Computed values

formula	system	functional	remark	result
zinc-blende GaAs	As self-interstitial, total spin moment of 1 μB in the 0 charge state and 0 μB in the -1 charge state, with a metastable structure in the 0 charge state	DD-r2SCAN	-	trap level Et − Ev (0/-) 0.92 eV; trap depth Ec − Et (0/-) 0.43 eV
BH2 adsorbed on Ru(0001) precovered with 1.3 hfac per nm²	1.59 nm² cell, hfac: hexafluoroacetylacetonate	rev-vdW-DF2	this method missed its lab check on clean surfaces	ΔE_form (ref. BH3(g) and H2(g)) -2.35 eV
V_Ga near the interface of SiO2 on the polar faces of GaN	0.6 Å inside GaN from its Ga-polar (0001) interface with SiO2 (interface 1), bonded to 3 N and 1 O	HISS	one site in one model; includes a wider rearrangement of the stack; not converged with the cell's size; the same calculation in HSE06 missed its lab check	+4/+3 CTL relative to the GaN VBM 0.21 eV; +3/+1 CTL relative to the GaN VBM 1.47 eV
O interstitial near the SiO2/Si3N4 interface	depth of 0.5 Å in amorphous SiO2 from interface 2, 2 Si neighbor(s) in charge state +2, 2 Si neighbor(s) in charge state -2	TASK	one site in one model; includes a wider rearrangement of the stack; its depth differs with its charge; the same calculation in HSE06 missed its lab check	thermodynamic charge-state transition energy (0/-2) measured from the valence band top of amorphous Si3N4 0.81 eV